DFT results

Q: What does r2SCAN give for Hf3Ni2Os3B2 (Pmc21)?
A: The maximum local magnetic moment is 0.23 Bohr magnetons, the saturation magnetic polarisation Js is 0.03 T, the modulus of the electron spin polarization P(EF) is 15 % and the lowest energy among non-FM spin configurations, referenced to FM is 1 meV per magnetic atom.

Task: estimate the r2SCAN result for DyPtSn (P-62m) (remark: 4f moments left out).
Answer: net spin moment 0.0 μB per atom

Task: estimate the r2SCAN result for PaO2F (Pnma).
Answer: mean atomic volume 12 Å³/atom

Q: What does r2SCAN+rVV10 give for CaGdAgS3 (C2/m)?
A: The ΔHf is -1.8 eV/atom.